formula & symmetry & functional & shear modulus (Hill average) [GPa] & Young's modulus (Hill average) [GPa] & elastic constant C11 [GPa] & elastic constant C12 [GPa] & elastic constant C13 [GPa] & elastic constant C33 [GPa] \\
\hline
Ge1 Ta1 V1 & P$\bar{6}$2m, hexagonal & MACE-MPA-0 (machine-learned potential) & 92.99 & 240.7 & 297.7 & 138.9 & 145.0 & 301.6 \\